DFT results

PBEsol on HSE06 geometries gives Pd(Al) in AlN (charge +2, spin 1/2, about Cs symmetry, nucleus: Al with 4 N at 1.86 to 1.90 Å, 3.21 Å from the atom with the most spin, mean of 2 alike) (remark: the isotropic part lacks core polarization) an isotropic hyperfine parameter a for ²⁷Al of 1.65 MHz and a ²⁷Al dipolar hyperfine coupling b (A∥ = a_iso + 2b) of 1.73 MHz.